Crystal, Symmetry, Case, measured, Theory, Remark, Result
AgCu₂Al, No. 6, +2.4% [010] uniaxial strain, -, r2SCAN meta-GGA, -, atomic volume 13.8 Å3/atom
ordered Ga₀.₅Sc₀.₅N, No. 164, -, -, DFT-LDA, doubtful, directionally averaged hole effective mass (harmonic mean) 0.352 m0
ordered Hf₀.₅Zr₀.₅Ni₂, No. 216, -, -, r2SCAN meta-GGA, -, D_calc 10.25 g/cc; ⟨dNN⟩ 2.573 Å; unit-cell edge length a 6.890 Å; Ni-site bond length averaged over the 6 nearest neighbours 2.436 Å
SiO₂, No. 14, -, "SiO2 (amorphous): electron mass = 0.5 m_e (film, tunnelling effective mass, thermally grown thin oxide, Fowler-Nordheim tunnelling)", HSE06 hybrid DFT, -, electron band mass 0.50 m0